Computed values

According to PBE+U, Gd2LaRu8C6 (Fmmm) has an enthalpy of formation of -0.04 eV atom⁻¹. At the DFT-r2SCAN level, rhombohedral NbTi4N5 (R-3m) shows an enthalpy of formation of -1.82 eV atom⁻¹. At the DFT-PBEsol level, tetragonal NbVK2O6 (P4/mmm) shows an enthalpy of formation of -2.38 eV atom⁻¹. According to DFT (LDA), orthorhombic Ta2HfC3 (Cmmm) (remark: doubtful: it includes the strain energy of another functional's geometry) has an enthalpy of formation of -0.81 eV atom⁻¹. According to PBE+D3(BJ), tetragonal MgLiP (P4/nmm) has an enthalpy of formation of -0.77 eV atom⁻¹. According to DFT-r2SCAN, NaBiO3 (R3c) has an enthalpy of formation of -1.23 eV atom⁻¹. At the vdW-DF level, trigonal In2NAs (P3m1) shows an enthalpy of formation of 0.06 eV atom⁻¹. At the DFT-PBEsol level, orthorhombic Ni4Co2FeMn (Pmm2) shows an enthalpy of formation of -0.03 eV atom⁻¹. According to DFT-PBE, trigonal ordered Zr0.5Ti0.5Te2 (P-3m1) (remark: doubtful: it includes the strain energy of another functional's geometry) has an enthalpy of formation of -0.79 eV atom⁻¹. At the DFT-PBEsol level, hexagonal Sn2Au3Ag3 (P-6m2) shows an enthalpy of formation of -0.08 eV atom⁻¹. According to r2SCAN+rVV10, rhombohedral Sc2SnTe4 (R-3m) (remark: doubtful: it includes the strain energy of another functional's geometry) has an enthalpy of formation of -1.04 eV atom⁻¹. At the DFT-PBEsol level, Mn4Fe4CO (Pmmm) shows an enthalpy of formation of -0.02 eV atom⁻¹. At the DFT-PBE level, Pb3Si3P8 (Pm) shows an enthalpy of formation of 0.13 eV atom⁻¹. According to PBE+U, monoclinic CrAuAgO3 (C2/c) has an enthalpy of formation of -1.15 eV atom⁻¹. According to r2SCAN+rVV10, SrLaAlO4 (I4mm) (remark: doubtful: it includes the strain energy of another functional's geometry) has an enthalpy of formation of -3.57 eV atom⁻¹. At the PET-OMat-S (machine-learned potential) level, tetragonal Al8Cu4Th (I4/mmm) shows an enthalpy of formation of -0.29 eV atom⁻¹. At the DFT-PBEsol level, orthorhombic Cu3Co (Cmmm) shows an enthalpy of formation of 0.12 eV atom⁻¹. At the DFT (LDA) level, hexagonal SnNi2 (P63/mmc) shows an enthalpy of formation of -0.09 eV atom⁻¹. At the PET-MAD-S 1.6 (machine-learned potential) level, hexagonal GeS (P63/mmc) (remark: doubtful: it includes the strain energy of another functional's geometry) shows an enthalpy of formation of -0.10 eV atom⁻¹. Measurements on GeS (orthorhombic, Pnma) find a formation enthalpy of -69 kJ/mol. At the PET-MAD-S 1.6 (machine-learned potential) level, rhombohedral PbBaF2Cl2 (R-3m) shows an enthalpy of formation of -2.56 eV atom⁻¹. According to DFT-r2SCAN, trigonal AlIn2Cu3O6 (P-3m1) (remark: doubtful: it includes the strain energy of another functional's geometry) has an enthalpy of formation of -1.53 eV atom⁻¹. According to DFT (LDA), Mg4SSeTe2 (Imm2) (remark: doubtful: it includes the strain energy of another functional's geometry) has an enthalpy of formation of -1.10 eV atom⁻¹. At the SevenNet-0 (machine-learned potential) level, rhombohedral CrCdSSe (R3m) (remark: doubtful: it relaxed to a cell whose proportions differ from the given one's by over 8%) shows an enthalpy of formation of -0.44 eV atom⁻¹. According to revPBE, rhombohedral ordered Cd0.2Mg0.8S (R3m) (remark: doubtful: it includes the strain energy of another functional's geometry) has an enthalpy of formation of -1.31 eV atom⁻¹. According to DFT-PBE, orthorhombic Ni3Ca2O5 (Immm) has an enthalpy of formation of -1.55 eV atom⁻¹. According to DFT-PBE, tetragonal VYNaO4 (I4mm) has an enthalpy of formation of -2.63 eV atom⁻¹. According to MACE-MPA-0 (machine-learned potential), Ge2Ga2S5 (P-3m1) (remark: doubtful: it includes the strain energy of another functional's geometry) has an enthalpy of formation of -0.37 eV atom⁻¹. According to PET-OMat-S (machine-learned potential), cubic HS (Fm-3m) (remark: doubtful: it includes the strain energy of another functional's geometry) has an enthalpy of formation of 1.15 eV atom⁻¹. According to DFT-PBE, tetragonal ordered Ti0.5Hf0.5 (P4/mmm) (remark: doubtful: it includes the strain energy of another functional's geometry) has an enthalpy of formation of 0.11 eV atom⁻¹. At the LAK level, orthorhombic TiTa2ZrSi4 (Pmm2) (remark: doubtful: it includes the strain energy of another functional's geometry) shows an enthalpy of formation of -0.25 eV atom⁻¹. According to vdW-DF-cx, orthorhombic W4Ta (Fmmm) (remark: doubtful: it includes the strain energy of another functional's geometry) has an enthalpy of formation of -0.05 eV atom⁻¹. According to rev-vdW-DF2, trigonal Zn2GeSe3 (P3m1) has an enthalpy of formation of -0.42 eV atom⁻¹.